DFT results

| Crystal | System | Method | Remark | Stretching force constant between Pd and Si (the 4 nearest Si) [eV/Å²] | Stretching force constant between Pd and Si (the 5th to 10th nearest Si) [eV/Å²] |
|---|---|---|---|---|---|
| c-Si | Pd in an interstitial position (Pd_i), neutral charge state | r2SCAN meta-GGA | rough, as an atom is too loosely held to be harmonic | 4.2 | 0.9 |